Calculated properties

Formula, Space group, Method, Remark, Magnetic moment per atom [μB/atom]
monoclinic Ba5CAs2, "P21, No. 4", r2SCAN, -, 0.00
orthorhombic intermetallic Na2Mg3Pb2, "Pmma, No. 51", r2SCAN, -, 0.00
orthorhombic platinum silicide Pt4Si, "Pmma, No. 51", r2SCAN, the magnetic order is undecided, 0.05
orthorhombic barium magnesium telluride Ba3MgTe4, "Pnma, No. 62", r2SCAN, -, 0.00
cubic francium tin telluride Fr4SnTe4, "P-43n, No. 218", r²SCAN+rVV10, -, 0.00
cubic lithium vanadium selenide LiV3Se4, "P-43m, No. 215", r2SCAN, -, 1.00
cubic intermetallic BaLaCoGa6, "F-43m, No. 216", r2SCAN, -, 0.14
orthorhombic VTi2SiP5, "P212121, No. 19", r²SCAN+rVV10, -, 0.00
monoclinic Al6Mn2Cr6ZrY2NdC6, "Cm, No. 8", r2SCAN, 4f moments left out, 0.10
tetragonal strontium cobalt bismuth nitride Sr8CoBi3N3, "P4/mmm, No. 123", r²SCAN+rVV10, the magnetic order is undecided, 0.20
tetragonal Nb8Ru2LaBa5O30, "P4/m, No. 83", r2SCAN, -, 0.00
monoclinic intermetallic ScMnInBi3, "P2, No. 3", r²SCAN+rVV10, -, 0.63
monoclinic strontium tin oxide SrSnO, "P21/m, No. 11", r2SCAN, -, 0.00
Lu2FeCoC2, Pmmm, r2SCAN, -, 0.00
AlV2B2O8, P21/c, HSE06, the magnetic order is undecided, 0.23
trigonal nickel hafnium selenide NiHfSe4, "P-3m1, No. 164", r²SCAN+rVV10, -, 0.00
Zr2Ti6Mn6Fe9Be, R-3m, r2SCAN, -, 1.06
MgTcO3, R3c, r2SCAN, -, 0.00
Hf3FeCo2N, F-43m, r2SCAN, -, 0.69
Sc7N, Cmc21, r2SCAN, the magnetic order is undecided, 0.66
ScInN, Pmmn, r2SCAN, -, 0.00
orthorhombic GeSe3S, "Ama2, No. 40", r²SCAN+rVV10, -, 0.00
Hg2GeBi4, P-42m, r²SCAN+rVV10, -, 0.00
MoFeC, Fdd2, r2SCAN, -, 0.84